Within MACE-MPA-0 (machine-learned potential), the (11-20) surface of WMoN2 (P3m1) (8.7 Å film) is found to have a surface energy of 1.30 J/m². monoclinic Ga2Sc3N5(0 0 1) (C2/m) (9.8 Å thick film) was studied in PBEsol, where its surface energy equals 1.90 J/m². Within LDA, cubic iron (Fe) (Fm-3m) (remark: doubtful) is found to have a density of states within about 0.4 eV of the Fermi level of 1.588 states/eV per atom, a shear modulus (Hill average) of 199.7 GPa, a Young's modulus (Hill average) of 502.0 GPa, an elastic constant C11 of 508.3 GPa, an elastic constant C12 of 261.8 GPa and an elastic constant C44 of 276.0 GPa. When Fe (Im-3m) is measured, the Young's modulus is 197 GPa (refined iron). When Fe (α bcc, Im-3m) is measured, the shear modulus is 82 GPa. The (110) surface of Ti5Te2Se2 (C2/m) (13.4 Å film) was studied in PBEsol, where its mean distance to the nearest neighbour equals 2.566 Å, its distance between the film's outermost nuclei equals 11.72 Å and its shortest distance between two atoms equals 2.414 Å. The (110) surface of MgLuLi2 (Fm-3m) (7.5 Å film) was studied in WC, where its density of states within about 0.2 eV of the Fermi level equals 1.057 states/eV per atom. A 2D sheet of rhombohedral cadmium chloride (CdCl2) (R-3m) (1 monolayer) was studied in LDA, where its hole mass (harmonic mean over directions) equals 1.004 m_e. Within PBE, the (110) surface of CuBS2 (I-42d) (3.5 Å film) is found to have an electron affinity of 3.69 eV. rhombohedral HgCdSSe(11-20) (R3m) (8.5 Å thick film) was studied in PBE+D3, where its computed smallest direct gap equals 1.217 eV.